DFT results

| Compound | Symmetry | Theory | Cell volume per atom [A^3/atom] |
|---|---|---|---|
| Ga3Al3N4P2 | Cm | DFT (PBEsol) | 13.5 |
| Al<sub>2</sub>GaLuO<sub>6</sub> | Cm, No. 8 | MACE-MPA-0 (machine-learned potential) | 11.4 |